Calculations on YCaB₄ (P6/mmm) with DFT-HSE06 yield a density of states N(E) averaged over approximately E_F ± 0.2 eV of 0.172 states/eV per atom, a Voigt–Reuss–Hill shear modulus of 132.9 GPa, a Hill-averaged Young's modulus of 305.3 GPa, a C11 of 339.7 GPa, a C12 of 51.79 GPa and a C13 of 50.30 GPa.

Calculations on Ge2STeSe2 (Cm) with r²SCAN+rVV10 yield an electron effective mass m* of 0.47 m₀.

Calculations on PbSi₃ (P6̄m2) with DFT-HSE06 yield an average volume per atom of 24.2 Å³ per atom.

Calculations on CuAuMg₂ (Fm3̄m) with DFT-r2SCAN yield a density of states N(E) averaged over approximately E_F ± 0.2 eV of 0.267 states/eV per atom, an average electron speed at the Fermi level of 12.56 10⁵ m/s, an intraband plasma frequency ω_p (isotropic average) of 8.395 eV and a (ρλ)_avg over directions of 9.139 10⁻¹⁶ Ω m².

Calculations on BiIn₂SbS₆ (Pmn2₁) ((100)-plane biaxial strain: +1.5%) with RS-DDH yield a calculated bandgap of 2.42 eV.

With mBEEF, we obtain for RhAlMo₂ (Pmm2) (remark: doubtful: it includes the strain energy of another functional's geometry) a ΔH_f of -0.23 eV per atom.

Calculations on Sc₂TeS (R3̄m) with DFT-HSE06 yield a ΔH_f of -1.67 eV per atom.

With MACE-MPA-0+D3(BJ) (machine-learned potential), we obtain for CrCs₂F₅ (P4/mmm) an average volume per atom of 23.0 Å³ per atom.

With DFT-PBEsol, we obtain for PbBaF₄ (P4/mmm) (remark: doubtful: two programs disagree under PBEsol) a static k value of 35.0.

Calculations on YSc2In2N5 (R-3m) (-1.5% biaxial strain in the (0001) plane) with PET-OMAD-S+D3(BJ) (machine-learned potential) yield an average volume per atom of 11.8 Å³ per atom.

Calculations on Sn₂Be₂P₃Sb (C2) with PET-MAD-S 1.6 (machine-learned potential) yield a Voigt–Reuss–Hill shear modulus of 44.11 GPa, a Hill-averaged Young's modulus of 108.7 GPa, an isotropic Poisson ratio (VRH) of 0.232, an aggregate compressional wave velocity V_P of 5.302 km s⁻¹, a transverse elastic wave velocity in the polycrystal of 3.131 km s⁻¹ and a Debye temperature from elastic constants of 370.3 K.

Calculations on GaInCr₂O₆ (Pm) with BEEF-vdW (remark: doubtful: the cells may differ in a second way, such as a distortion that only some of them made, so their differences needn't come from the stated change) yield an average volume per atom of 11.4 Å³ per atom.

Calculations on CuAg (P-3m1) with PET-OMat-S (machine-learned potential) yield a ΔH_f of 0.10 eV per atom.

With WC, we obtain for CdBeSi₂As₄ (I4̄) an electron effective mass m* of 0.24 m₀.

Calculations on Ag2CrInO4 (C2/m) with DFT-PBEsol (remark: not the ground state) yield a bulk modulus of 141 GPa.

Calculations on RbCsSc2Se4 (P-6m2) with DFT-HSE06 yield a calculated lowest direct bandgap of 3.024 eV.

With optB88-vdW, we obtain for Nb₂TiSb (P4₂/mmc) a density of states N(E) averaged over approximately E_F ± 0.2 eV of 1.345 states/eV per atom.

With AM05, we obtain for ScYOSe₂ (P4/nmm) a density of states N(E) averaged over approximately E_F ± 0.2 eV of 0.215 states/eV per atom.

Calculations on MgZn3Se2Te2 (Pm) (on the lattice of CdZn3Se2Te2) with PET-OMat-S (machine-learned potential) (remark: without LO-TO splitting) yield a highest phonon wavenumber at q = 0 (without LO–TO splitting) of 257 cm-1.

Calculations on ZnMg₆O₇ (I4/mmm) ((110)-plane biaxial strain: +2.4%) with DFT-r2SCAN yield an energy relative to the unstrained structure of 10.05 meV per atom and a direction-averaged in-plane stress σ_ip (positive for tension) of 7.046 GPa.

Calculations on Pt3InC (Pm-3m) with DFT-r2SCAN (remark: without LO-TO splitting) yield a highest phonon wavenumber at q = 0 (without LO–TO splitting) of 341 cm-1.

With DFT-HSE06, we obtain for Al₄Se₃O₂ (C2/m) a density of states N(E) averaged over approximately E_F ± 0.2 eV of 0.175 states/eV per atom.

With RPA@r²SCAN, we obtain for InYS₂ (R3̄m) a ΔH_f of -1.73 eV per atom.

With DFT-PBEsol, we obtain for AlPdCuZr (F4̄3m) a calculated bandgap of 0.00 eV.

Calculations on POFCl2 (P21/c) (at 6 GPa) with DD-RSH-CAM yield a calculated lowest direct bandgap of 9.645 eV.

Calculations on AlV₂C MAX phase (P6₃/mmc) ((101̄0)-plane biaxial strain: -0.5%) with DFT-r2SCAN yield an electron-phonon coupling parameter of 0.359 and an electronic mean free path at T = 300 K of 7.085 nm.

Calculations on FeCeGe₃ (I4mm) with CHGNet 0.3.0 (machine-learned potential) yield a lowest zone-center optical phonon frequency (negative if imaginary) of 37.79 cm-1.

With DFT-HSE06, we obtain for Pd₃W (I4/mmm) (uniaxial [110] strain of +2%, laterally clamped) a calculated bandgap of 0.00 eV.

Calculations on Al₄GaPN₄ (P1) with DFT-r2SCAN yield a static k value of 9.7.

Calculations on Pb4Cd2Se5Te (P-3m1) with DFT-PBEsol (remark: doubtful: the gap is so narrow that the bands may be inverted) yield an electron effective mass m* of 0.14 m₀.

With MACE-MPA-0 (machine-learned potential), we obtain for Mg₂Ba₂SiGe (Pmc2₁) a ΔH_f of -0.42 eV per atom.

With BLYP, we obtain for CuLuO₂ (R3̄m) (remark: doubtful) a hole conductivity effective mass (directional harmonic mean) of 1.249 m₀.